First-principles data

| crystal | system | functional | remark | O K-edge absorption threshold (taken at a cross-section of 0.25 Mb) [eV] | absorption-weighted mean photon energy ⟨E⟩ at the O K edge from 528 to 548 eV [eV] | O K-edge XAS peak position (1st of 3 peaks) [eV] | O K-edge NEXAFS peak energy (2nd peak out of 3) [eV] | O K-edge XAS peak energy E<sub>peak</sub> (3rd of 3) [eV] |
|---|---|---|---|---|---|---|---|---|
| amorphous InGaZnO<sub>4</sub> | O atom (neighbours Ga at 1.89 Å (which has 4 O), Zn at 1.95 Å (4 O), In at 2.30 Å (6 O), In at 2.50 Å (5 O); 3.98 Å from the defect) at an O vacancy (charge +2; the missing O was bonded to 3 In and 1 Zn; nearest metals In at 2.1 Å, Zn at 2.2 Å, In at 2.4 Å, In at 2.9 Å and Ga at 3.0 Å), 1 eV line broadening, absolute energy scale set by the measured peak of ZnO | LAK with a full core hole on r²SCAN geometries | such values missed their lab check; a learned potential made the glass | 531.29 | 538.48 | 532.6 | 538.2 | 540.4 |